Simulation summary

SiSO [I212121] was studied in r²SCAN (remark: doubtful: the cell and its end members may not have kept one structure), where its energy of mixing from SiS2 and SiO2 in the I-42d structure equals 97.98 meV/atom. Within revTPSS, OS3Si2 [#5] is found to have an energy of mixing from SiS2 and SiO2 in the I-42d structure of 65.91 meV/atom.